Calculated properties

r²SCAN predicts that LaPdSi3 (space group P2/m) has a product of resistivity and electron mean free path along the least favourable axis of 51.0 ×10⁻¹⁶ Ω m². r²SCAN gives ZrTa2C3 (space group Immm) a product of resistivity and electron mean free path along the least favourable axis of 10.6 ×10⁻¹⁶ Ω m². r2SCAN+rVV10 gives MoHS (space group P21/m) a product of resistivity and electron mean free path along the least favourable axis of 159 ×10⁻¹⁶ Ω m². r²SCAN gives trigonal Au2 Mg1 Si2 Sr1 (space group P-3m1, No. 164) a product of resistivity and electron mean free path along the least favourable axis of 19.6 ×10⁻¹⁶ Ω m². r²SCAN gives monoclinic In1 Nb5 Ru6 (space group P2/m, No. 10) a product of resistivity and electron mean free path along the least favourable axis of 23.4 ×10⁻¹⁶ Ω m². r2SCAN+rVV10 predicts that monoclinic Se7 Sn5 (space group C2/m, No. 12) has a product of resistivity and electron mean free path along the least favourable axis of 262 ×10⁻¹⁶ Ω m². r²SCAN gives CaYCu4 (space group Immm) a product of resistivity and electron mean free path along the least favourable axis of 15.2 ×10⁻¹⁶ Ω m². r²SCAN gives monoclinic Al2 Fe3 Nb1 (space group C2/m, No. 12) a product of resistivity and electron mean free path along the least favourable axis of 54.3 ×10⁻¹⁶ Ω m².